DFT results

Hf6ZrN7 (C2/m)
functional: r2SCAN+SOC
near-Fermi-level density of states (DOS, window half-width ≈ 0.4 eV): 0.301 states/eV per atom

Ca4SnP (P4/mmm, tetragonal), In_Sn, 1 in 4
functional: DFT (LDA)
near-Fermi-level density of states (DOS, window half-width ≈ 0.4 eV): 0.479 states/eV per atom

Ti5IrGa2 (I4/mmm, tetragonal)
functional: r2SCAN+SOC
near-Fermi-level density of states (DOS, window half-width ≈ 0.4 eV): 0.773 states/eV per atom

Cu12As4PS15 (Cm)
functional: r2SCAN+SOC
near-Fermi-level density of states (DOS, window half-width ≈ 0.4 eV): 0.255 states/eV per atom

Ru4BeSn7 (Imma, orthorhombic), far pair
functional: DFT (r2SCAN)
near-Fermi-level density of states (DOS, window half-width ≈ 0.4 eV): 0.594 states/eV per atom

Ca2Pd3Ag (R-3m, rhombohedral), Y_Ca, 12.5% Y
functional: DFT (r2SCAN)
near-Fermi-level density of states (DOS, window half-width ≈ 0.4 eV): 0.391 states/eV per atom

Hf3Fe2In (P4/mmm, tetragonal)
functional: DFT (r2SCAN)
near-Fermi-level density of states (DOS, window half-width ≈ 0.4 eV): 0.508 states/eV per atom

MgRh4Ge6 (I-42m, tetragonal), N_i[0], 33-atom cell
functional: rMS-RPBEl
near-Fermi-level density of states (DOS, window half-width ≈ 0.4 eV): 0.229 states/eV per atom

Sr2ScTiO6 (C2/m, monoclinic), V_O[0] (4-fold site), 30-atom cell
functional: DFT (r2SCAN)
near-Fermi-level density of states (DOS, window half-width ≈ 0.4 eV): 0.368 states/eV per atom
spin polarization ratio near the Fermi energy: -22.57 %
total spin moment ms of the cell: 0.908 μ_B
maximum local spin moment: 0.128 μ_B

WTiMo2Te8 (P-6m2), I substituting for Te (site 1 of 4), 1 in 24
functional: rVV10
near-Fermi-level density of states (DOS, window half-width ≈ 0.4 eV): 0.425 states/eV per atom

RhAuSn2 (P-3m1, trigonal), Ru_Rh, 1 in 9
functional: DFT (r2SCAN)
near-Fermi-level density of states (DOS, window half-width ≈ 0.4 eV): 0.449 states/eV per atom

TiTaSi (P31m, trigonal), Ti_Ta[0], 27-atom cell
functional: DFT (LDA)
near-Fermi-level density of states (DOS, window half-width ≈ 0.4 eV): 0.757 states/eV per atom

HfZrV4 (F-43m, cubic), Vac_Zr[0], 24-atom cell
functional: DFT (LDA)
near-Fermi-level density of states (DOS, window half-width ≈ 0.4 eV): 1.504 states/eV per atom

Cu4Al3 (R3m), Zn substituting for Al (site 3 of 3), 16.7% Zn
functional: DFT (r2SCAN)
near-Fermi-level density of states (DOS, window half-width ≈ 0.4 eV): 0.268 states/eV per atom

Nb2CuC (P63/mmc, hexagonal), V_Nb[0], 32-atom cell
functional: optB86b-vdW
near-Fermi-level density of states (DOS, window half-width ≈ 0.4 eV): 0.672 states/eV per atom

rutile-type IrO2, Ru_Ir, 1 in 8
functional: DFT-PBEsol
near-Fermi-level density of states (DOS, window half-width ≈ 0.4 eV): 0.472 states/eV per atom